When Mg3CdZn2S6 in Pm is calculated with r2SCAN, the cell volume per atom is 22.0 Å3/atom.